{"formula": "Rb5F4I", "sg": "P4/mmm, No. 123", "case": "at 1.5 GPa", "xc": "RPBE+D3", "computed E_g [eV]": 3.65}
{"formula": "ScTaPd6", "sg": "P4/mmm", "case": "+4.5% uniaxial strain along [001], other dimensions held", "xc": "PW91", "computed E_g [eV]": 0.00}
{"formula": "AuCu3O2", "sg": "R-3m, No. 166", "xc": "MACE-MPA-0 (machine-learned potential)", "remark": "without LO-TO splitting", "highest Γ-point phonon frequency [cm-1]": 557}
{"formula": "WSSe", "case": "2D sheet", "xc": "HSE", "computed lowest direct bandgap [eV]": 2.393}
{"formula": "Sm2V17C3", "sg": "R-3m, No. 166", "xc": "GGA-PBE", "unit cell dimension a [Å]": 9.054, "lattice parameter c [Å]": 13.40}
{"formula": "Ge4SnC3", "sg": "P3m1, No. 156", "xc": "GGA-PBE", "cell volume per atom [Å3/atom]": 16.2}
{"formula": "Ti3SiO8", "sg": "P2/m, No. 10", "case": "biaxial ε_∥ = -1.2%, (001) plane", "xc": "HSE03", "computed lowest direct bandgap [eV]": 2.783}
{"formula": "w-indium nitride", "case": "biaxial ε_∥ = -1%, (11-20) plane", "xc": "GGA-PBEsol", "lowest zone-center optical phonon frequency (negative if imaginary) [cm-1]": 82.40}
{"formula": "LiAgTaNbO6", "sg": "R3, No. 146", "case": "uniaxial [1-100] strain of +2%", "xc": "GGA-PBEsol", "lattice parameter c [Å]": 13.80, "calculated density [g/cm³]": 6.998, "average nearest-neighbor distance [Å]": 1.975, "shortest bond length from Li to its first coordination sphere [Å]": 2.163, "first-shell Li bond distance (max.) [Å]": 2.294, "mean transverse normal strain [%]": -0.549}
{"formula": "Cu2InGaTe4", "sg": "I-4, No. 82", "xc": "GGA-PBEsol", "calculated density [g/cm³]": 6.052, "average nearest-neighbor distance [Å]": 2.592, "unit cell dimension a [Å]": 6.083, "lattice parameter c [Å]": 12.19, "average nearest-neighbor distance at the 4-coordinate Te site [Å]": 2.640}
{"formula": "SnGe", "sg": "P2/c, No. 13", "xc": "DFT-LDA", "enthalpy of formation [eV/atom]": 0.11}
{"formula": "CsRbI8", "sg": "Pc, No. 7", "xc": "GGA-PBE", "cell volume per atom [Å3/atom]": 52.0}